crystal, symmetry, case, functional, DOS within ~0.4 eV of E_F [states/eV per atom]
tetragonal Sn2CuPt9, P4/mmm, "Ga_Pt (site 4 of 4), substituted fraction x = 1/18", r²SCAN, 0.518